The (110) surface of NbVMn2 (P4/mmm) (8.3 Å film) was studied in PBEsol (remark: doubtful), where its net magnetic moment equals 0.20 μB/atom.
Within HSE06, the (110) face of Br6CrCs2K (Fm-3m) (film thickness 11.8 Å) is found to have a net magnetic moment of 0.30 μB/atom.
The (100) face of Fe5Pd7 (C2/m) (film thickness 19.8 Å) was studied in r2SCAN+rVV10, where its net magnetic moment equals 1.52 μB/atom.
The (110) face of Co2MgNb (Fm-3m) (film thickness 4.2 Å) was studied in HISS, where its net magnetic moment equals 0.26 μB/atom.
Within PBEsol, a film, in (010) orientation, of MgNi5 (approx. thickness 11 Å, Pd instead of the outermost Ni) is found to have a net magnetic moment of 0.25 μB/atom.
Ca2CoCu2O5 (Cmmm) was studied in MS-PBEl, where its net magnetic moment equals 0.27 μB/atom.
The (110) face of FeGa3Sc4 (P4/mmm) (film thickness 6.8 Å) was studied in r2SCAN+rVV10, where its net magnetic moment equals 0.08 μB/atom.
Within r2SCAN, the (001) face of Cr2Fe5 (I4/mmm) (film thickness 9.6 Å) is found to have a net magnetic moment of 2.06 μB/atom.
The (11-20) face of Na2Se4TaV (P-6m2) (film thickness 8.6 Å) was studied in HISS, where its net magnetic moment equals 0.25 μB/atom.
Within HSE06, CoHf3TaZr (Imm2) is found to have a net magnetic moment of 0.16 μB/atom.
Within PBEsol, Ba2MnOS5U (I4mm) is found to have a net magnetic moment of 0.50 μB/atom.
Nb2O6S2TiV (Amm2) was studied in HSE06, where its net magnetic moment equals 0.18 μB/atom.
Within HSE06, C2MnO6 (R-3) is found to have a net magnetic moment of 0.33 μB/atom.
A (100) film of NbPd8 (about 8 Å thick ({110} on the underlying cubic axes), with Ni for the outermost Pd) was studied in PBEsol, where its net magnetic moment equals 0.23 μB/atom.
Within vdW-DF, the (11-20) face of F3Ni (R-3) (film thickness 9.6 Å) is found to have a net magnetic moment of 0.25 μB/atom.
The (10-10) face of GeMn2 (P63/mmc) (film thickness 14.2 Å) was studied in PBEsol, where its net magnetic moment equals 1.52 μB/atom.